Calculations on the (11-20) surface of CsLiSnCl6 (P312) (13.0 Å film) with SCAN+rVV10 (remark: doubtful: it includes the strain energy of another functional's geometry) yield a specific surface energy of 0.29 J m-2.